Computed values

According to rev-vdW-DF2//r²SCAN+rVV10, the reaction Mo-[C3H7Si]* + MoCl5 → Mo-MoCl4* + [C3H7Si]Cl at a full inhibitor layer of trichloro(propyl)silane (bound by Si(nPr)Cl3 → SiC3H7* + 3 Cl*; 2.0 per nm²) on bare (110) face of molybdenum (in-plane cell area 1.54 nm²) (remark: not checked against measurements; its electronic state is in doubt; other bonds change too) has a final-state energy with products adsorbed, relative to reactants at infinite separation of -1.63 eV.
According to r²SCAN+rVV10, the reaction GeH4(g) → GeH3* + H* (dissociative adsorption; GeH3 goes to the Si atom and H to the Ge atom) at two bonded surface atoms (bare Si and bare Ge) on otherwise H-covered Si(110) (1.25 nm² cell) (remark: not checked against measurements; one fragment hasn't reached its own site; other bonds change too) has an energy change on going from the separated reactants to the product of -0.78 eV.
At the rev-vdW-DF2 level, Al(Me-amd)Cl2* → AlCl2* + Me-amd* on Al/Co-terminated CoAl(110) (Me-amd: N,N'-dimethylacetamidinate) (remark: this method puts whole depositions too far uphill) shows an energy of reaction with all species adsorbed separately of 0.09 eV.
At the rev-vdW-DF2//r²SCAN+rVV10 level, the reaction Ru(tmm)(CO)3 → Ru(tmm)(CO)2* + CO (Ru(tmm)(CO)3 = tricarbonyl(trimethylenemethane)ruthenium) at a full inhibitor layer of HCOOH (bound by HCOOH + OH* → CHO2* + H2O; 4.1 per nm²) on a-SiO2 slab with 4.1 surface OH per nm² (in-plane cell area 1.45 nm²) (remark: not checked against measurements; one patch of a glass that a learned potential made; the separated products may be too high; the slab has a lower form) shows a reaction energy to the fully separated products, referenced to the separated reactants of 1.51 eV.
According to r²SCAN+rVV10, the reaction SiH2(NEt2)2 → SiH(NEt2)2* + H* (SiH2(NEt2)2 = bis(diethylamino)silane) at a full inhibitor layer of (dimethylamino)trimethylsilane (bound by SiMe3(NMe2) → SiC5H14N* + ½ H2; 1.9 per nm²) on bare (0001) face of ruthenium (in-plane cell area 1.57 nm²) (remark: not checked against measurements; the inhibitors move aside, over an unknown barrier) has a final-state energy with products adsorbed, relative to reactants at infinite separation of -1.85 eV.
At the RPBE//rev-vdW-DF2 level, I atom transfer from adsorbed SiI2CH3 to the Si-terminated Mo3Si(110) surface, leaving SiICH3* (remark: not checked against measurements) shows an energy of reaction with all species adsorbed separately of -0.05 eV.
According to RPBE//rev-vdW-DF2, the reaction SiH4* → SiH3* + H* on Si-terminated tetragonal MoSi2(112) precovered with 4.0 N(CH3)2 per nm² (slab cell with a surface area of 1.24 nm²) (remark: not checked against measurements; an adsorbed state may be short-lived) has an energy of reaction with all species adsorbed separately of 0.09 eV.
According to r²SCAN+rVV10//rev-vdW-DF2, BBB(a) → B2(a) + B(a) on the Si-terminated (111) face of TiSi2, Strukturbericht C54 (remark: not checked against measurements; the surface itself rearranges) has an energy of reaction with all species adsorbed separately of -0.23 eV.